First-principles data

1. monoclinic ZrO2 (space group P21/c), Nb on Zr's site, charge 0, spin 1/2, about C1 symmetry, nucleus: O with 2 Zr at 2.07 to 2.08 Å and 1 Nb at 2.08 Å, 2.08 Å from the atom with the most spin: HSE06 hybrid DFT ¹⁷O Fermi contact term 2.41 MHz, axial component of the ¹⁷O hyperfine tensor, (A∥ − A_iso)/2 -2.07 MHz, integrated spin magnetization in the atom's Voronoi volume 0.014 electrons, site-projected net spin of p character (PAW sphere) -0.002 electrons
2. wurtzite ZnO with Ca on 50% of the cation sites, stress-free, one quasi-random Zn24Ca24O48 cell: DFT-LDA (remark: not checked against measurements) electromechanical coupling factor kt² 33.0 %